DFT results

bare (100) face of TiN, reaction [C2H5S]* + MoCl5 → Cl* + [C2H5S]MoCl4* at a full inhibitor layer of ethanethiol (bound by EtSH → C2H5S* + ½ H2; 5.0 per nm²), supercell area 1.78 nm², p_gas = 10 Pa by transition-state theory on optB88-vdW//r²SCAN+rVV10 (remark: not checked against measurements; from a constrained structure, not a true saddle; its electronic state is in doubt; no saddle was found; the adsorbed precursor is ionized, so this holds only at about one per cell; with estimated vibrations) => log10 of the forward rate per site in s⁻¹, ignoring the reverse reaction (400 °C) 4.1